When a (10-2)-oriented surface of monoclinic HgZn<sub>3</sub>Sb<sub>8</sub> in P2<sub>1</sub> is calculated with r2SCAN, the surface energy σ is 0.3 J m⁻². When orthorhombic Cu<sub>2</sub>AuTaTe<sub>4</sub> in Pma2 is calculated with r2SCAN+rVV10, the net magnetization is 0.0 Bohr magnetons per atom.